First-principles data

Formula, Symmetry, Case, Theory, Total magnetisation (charge state -2) [Bohr magnetons], Total magnetisation (charge state -3) [Bohr magnetons]
monoclinic HfO2, P21/c, vacancy of Hf next to a vacancy of O, HSE06, 0, 1